## ScCrAsO6 in P42nm
r2SCAN+U results
remark: has imaginary modes; without LO-TO splitting
maximum zone-center phonon frequency (no LO-TO splitting): 821 cm-1

## LaCuFeO4(O2) in P1
r2SCAN+U results
remark: without LO-TO splitting
maximum zone-center phonon frequency (no LO-TO splitting): 1180 cm-1

## Sr2AlSbO6 in Fm-3m
r²SCAN results
remark: has imaginary modes; without LO-TO splitting
maximum zone-center phonon frequency (no LO-TO splitting): 822 cm-1

## SrMoSbO6 in P-31c
r2SCAN+U results
remark: without LO-TO splitting
maximum zone-center phonon frequency (no LO-TO splitting): 694 cm-1